First-principles data

LAK predicts that the molybdenum digermanide (0001) surface (space group P6222) (13.5 Å thick film) has a vacuum work function of 4.2 eV.
v2-sregTM gives Ta2MoSe4Te2 (space group P3m1) an average DOS within approximately ±0.4 eV of the Fermi level of 0.595 states/eV per atom.
r2SCAN predicts that the Sc3Ru2NiSn3 (10-10) surface (space group P-62m) (12.8 Å thick film) has a ⟨dNN⟩ of 2.674 Å, a film thickness (nucleus to nucleus) of 11.22 Å and a minimum atomic pair distance r_min of 2.609 Å.
HSE06 gives the (311) surface of PtIn2 (space group Fm-3m) (3.8 Å film) a vacuum work function of 3.7 eV.
PBEsol gives a sheet of HfSnS4 (space group P21/m) (2 layers) an E_vac − E_CBM of 5.3 eV.
BEEF-vdW predicts that neutral antisite Sn on the Rh sublattice (Sn_Rh) (site 3 of 3) in Rh4Sn5 (space group Fmmm) (supercell size: 36 atoms, chemical potential limit: Rh-rich) (remark: doubtful: it includes the strain energy of another functional's geometry) has a defect formation energy of 3.1 eV.
r2SCAN predicts that a Sn dopant on a Bi site (Sn_Bi) (site 1 of 2) in SiBi4Te7 (space group P-3m1) (site fraction 1/16) (remark: doubtful: it includes the strain energy of another functional's geometry) has a substitution energy E_sub of 0.2 eV.
r2SCAN+SOC predicts that neutral antisite Cu on the Ga sublattice (Cu_Ga) (5-fold site) in Y2Pd4CuGa3 (space group P-4m2) (supercell size: 40 atoms, reference: pure elements) (remark: doubtful: it includes the strain energy of another functional's geometry) has a defect formation energy of 1.2 eV.
MACE-MPA-0 (machine-learned potential) gives Ta2TiO6 (space group P42/mnm) a GH of 76.79 GPa, a VRH Young's modulus of 204.1 GPa, an elastic modulus C11 of 266.1 GPa, an elastic modulus C12 of 195.1 GPa, an elastic modulus C13 of 146.5 GPa and an elastic modulus C33 of 285.9 GPa.
r2SCAN gives Sc substituting for Al in chalcopyrite AgAlSe2 (space group I-42d) (1 in 10) a substitution energy E_sub of -1.6 eV.
r2SCAN predicts that a neutral H monovacancy (V_H) in K2HF (space group R-3m) (52-site supercell) has a net spin magnetization integrated over the cell of 1 μB and a largest on-site spin moment of 0.018 μB.
r2SCAN+SOC predicts that the (110) surface of HfZrAg (space group P4/mmm) (4.5 Å film) (remark: doubtful: it includes the strain energy of another functional's geometry) has a surface energy of 1.8 J/m2.
r2SCAN+SOC gives the BaAuSbSe3 (010) surface (space group P21/m) (8.1 Å thick film) a calculated band-gap energy of 1.3 eV.
SCAN predicts that the NaBeP (11-20) surface (space group P-6m2) (9.1 Å thick film) has an E_vac − E_CBM of 3.2 eV.
MS1 gives a (11-20)-oriented film of SrPtAs (thickness t ≈ 11 Å (ordered-cell indices), Na substitution at the outermost Sr sites) a calculated band-gap energy of 0.0 eV.
MVS predicts that Ge substituting for Ti in Ti3AlC (space group Pm-3m) (1 in 24) has an average DOS within approximately ±0.4 eV of the Fermi level of 0.619 states/eV per atom.